First-principles data

Formula & Space group & Method & B$_0$ [GPa] \\
\hline
Mo$_4$CuGa & I422 & PET-OMat-S (machine-learned potential) & 183 \\
InAl3N2As2 & P3m1 & PET-OMAD-S (machine-learned potential) & 96 \\
Sc4YN5 & I4/m & GGA-PBEsol & 200 \\
La$_6$TeS$_{12}$ & R$\bar{3}$ & PET-OMat-S (machine-learned potential) & 54 \\